## CrFe2Pd8 (001) surface (C2/m, #12), t_film = 11.6 Å
DFT-PBEsol results
remark: not the ground state
magnetization M: 1.02 μB per atom

## BaMoF6 (R-3m), (11-20) surface, 7.5 Å film
r2SCAN+D3(BJ)-ATM results
magnetization M: 0.25 μB per atom

## VSn3SSe7 (Pm, #6)
DFT (LDA) results
magnetization M: 0.07 μB per atom

## Fe3Ga2 (R-3m, #166)
DFT-r2SCAN results
magnetization M: 1.43 μB per atom

## CrSiTe3 (R-3, #148), 2D form, 1 ML
DFT (LDA) results
magnetization M: 0.60 μB per atom

## Y2MnSe3S (R-3m, #166)
DFT-r2SCAN results
magnetization M: 0.71 μB per atom

## Y2MnGa3 (P63/mmc)
DFT-r2SCAN results
magnetization M: 0.57 μB per atom

## CrMn3Te8 (R-3m), sheet, 2 layers
DFT-HSE06 results
magnetization M: 0.97 μB per atom

## MnAg4Pt4 (Cm, #8)
BEEF-vdW results
magnetization M: 0.50 μB per atom

## Ta2CrSe6 (C2/m, #12)
MGGAC results
magnetization M: 0.29 μB per atom

## FePtTe4 (P2/m, #10)
DFT-r2SCAN results
magnetization M: 0.18 μB per atom

## Co3Tl2O8 (C2/m, #12)
WC results
magnetization M: 0.07 μB per atom

## CoCr2Se4 (001) surface (C2/m, #12), t_film = 5.4 Å
DFT-PBEsol results
remark: doubtful: the cells may differ in a second way, such as a distortion that only some of them made, so their differences needn't come from the stated change
magnetization M: 0.23 μB per atom

## AgCoF4 (Cmmm, #65)
TASK results
remark: not the ground state
magnetization M: 0.67 μB per atom

## Fe3Ir8 (100) surface (C2/m, #12), t_film = 12.2 Å
DFT-HSE06 results
magnetization M: 1.07 μB per atom

## Ti6AlGaC (F-43m)
rev-vdW-DF2 results
magnetization M: 0.22 μB per atom

## Np4As3P (Im-3m, #229)
LDA (VWN) results
magnetization M: 1.91 μB per atom

## Co4V2Si3Ge (Amm2, #38)
DFT-r2SCAN results
magnetization M: 0.54 μB per atom

## LiAgMn2Zr2S8 (Imm2, #44)
DFT-HSE06 results
remark: not the ground state
magnetization M: 0.57 μB per atom

## V5Mn6Si (010) surface (Cmmm, #65), t_film = 12.0 Å
DFT-r2SCAN results
remark: doubtful
magnetization M: 0.52 μB per atom

## Co6BSn2 (111) surface (Fm-3m, #225), t_film = 12.9 Å
r2SCAN+rVV10 results
magnetization M: 0.88 μB per atom

## V2Te3 (R-3, #148)
DFT-HSE06 results
remark: not the ground state; doubtful: the cell isn't fully relaxed
magnetization M: 0.84 μB per atom

## BaFeTeO6 (11-20) surface (P312, #149), t_film = 10.2 Å
DFT-HSE06 results
magnetization M: 0.44 μB per atom

## L21 TaCo2Ga (110) surface, t_film = 8.3 Å
DFT-PBEsol results
remark: doubtful
magnetization M: 0.02 μB per atom